DFT results

| Compound | Symmetry | System | Method | Remark | Energy of formation [eV/atom] |
|---|---|---|---|---|---|
| Y2ScHf3Ir6 | No. 71 | - | r2SCAN+SOC | - | -0.92 |
| Sr3Al2As4 | No. 12 | - | DFT-LDA | doubtful: it includes the strain energy of another functional's geometry | -1.01 |
| ordered Sn0.6Si0.3Ge0.1 | No. 160 | - | GGA-PBEsol | - | 0.11 |
| ScIn2Te4 | No. 74 | - | BLYP | doubtful: it includes the strain energy of another functional's geometry | -0.62 |
| K2NaLiAg4I8 | No. 16 | - | PET-OMAD-S+D3(BJ) (machine-learned potential) | - | -0.94 |
| Na2LiRh3S6 | No. 148 | - | HSE | - | -0.99 |
| Ca2ZrPt3Ge4 | No. 115 | - | MACE-MPA-0 (machine-learned potential) | - | -0.78 |
| Hf3ZrC2N2 | No. 12 | - | HSE | doubtful: it includes the strain energy of another functional's geometry | -1.49 |
| RbTlAu2I4 | I222 | - | optB88-vdW | doubtful: it includes the strain energy of another functional's geometry | -0.82 |
| Co6Ga4SnGe3 | No. 5 | - | HSE | doubtful: it includes the strain energy of another functional's geometry | 0.06 |
| Sc2SbS | No. 62 | - | WC | doubtful: it includes the strain energy of another functional's geometry | -1.56 |
| Ga2Te5 | No. 87 | - | r2SCAN+D3(BJ) | - | -0.30 |
| Y2RhNiAl | No. 44 | - | PET-OMat-S (machine-learned potential) | - | -0.73 |
| Sr2InGa3S8 | P222 | - | PET-MAD-S 1.6 (machine-learned potential) | - | -1.34 |
| InGaAl4P2Sb4 | No. 8 | - | r²SCAN | - | -0.34 |
| OsTlO3 | R-3 | - | GGA-PBEsol | - | -0.93 |
| Pt4NiPd3Au4Ga4 | No. 107 | - | r²SCAN | - | -0.38 |
| VMo2 | No. 12 | - | r2SCAN+rVV10 | - | -0.13 |
| Sc3InN2 | P63/mmc | - | PET-OMAD-S (machine-learned potential) | - | -1.60 |
| MgZn3Se2S2 | No. 35 | - | PBEsol+D3 | - | -0.85 |
| Ga4Al2P4SbAs | Cmmm | - | r2SCAN-L | - | -0.02 |
| Hf2GaN | P63/mmc | - | PET-MAD-S 1.6 (machine-learned potential) | - | -1.22 |
| Sr3Ga4 | No. 71 | - | HSE | doubtful: it includes the strain energy of another functional's geometry | -0.46 |
| Sc2Ti2Ni8Al3Ga | No. 8 | - | HSE | doubtful: it includes the strain energy of another functional's geometry | -0.58 |
| ZrBrCl | No. 11 | ultrathin sheet, number of layers: 1 | r2SCAN+D3(BJ) | - | -1.77 |
| Rb2NaHgF6 | No. 87 | - | vdW-DF3-opt2 | doubtful: it includes the strain energy of another functional's geometry | -2.29 |
| Sc6BiSb3Te2 | C2 | - | GGA-PBEsol | - | -1.03 |
| ordered ZnTe0.25Se0.75 | No. 166 | - | DFT-LDA | doubtful: it includes the strain energy of another functional's geometry | -0.48 |
| MnFeAu4Ag12 | No. 2 | - | MACE-MPA-0 (machine-learned potential) | - | 0.04 |
| MgCd3Zn2Te3Se3 | Cm | - | GGA-PBEsol | - | -0.55 |
| Ba2Sc2Au2TeSe5 | Pm | - | HSE | - | -1.52 |
| Hf3TaNi2 | No. 42 | - | r2SCAN+rVV10 | doubtful: it includes the strain energy of another functional's geometry | -0.29 |